Calculated properties

Crystal	Symmetry	Method	Re(ε) at 633 nm	Imaginary part of the dielectric constant at a wavelength of 633 nm
Y4Pd3	R-3m	r2SCAN	-3.8	8.9